Computed values

In3VO7 (#63) / DFT-r2SCAN (remark: has imaginary modes; without LO-TO splitting) / highest Γ-point phonon frequency: 1025 cm-1
Mg2B25 (#118) / DFT-r2SCAN / Mg-projected mean phonon frequency: 305 cm-1 / B-projected mean phonon frequency: 696 cm-1
MnV2Se4S2 (#160), at 600 K / r²SCAN+rVV10 / third- to second-order force ratio F3/F2 in percent at classical thermal displacements: 24 / 100 × τ_4ph⁻¹/τ_total⁻¹ for heat-carrying modes: 9 / percentage of lattice thermal conductivity from wave-like tunnelling: 1
RbMgBO3 (#198) / DFT-r2SCAN / F_vib including zero-point energy at 50 K: 84 meV per atom / F_vib including zero-point energy at 100 K: 82 meV per atom / F_vib including zero-point energy at 200 K: 72 meV per atom / F_vib including zero-point energy at 298 K: 54 meV per atom / F_vib including zero-point energy at 600 K: -33 meV per atom / F_vib including zero-point energy at 1000 K: -200 meV per atom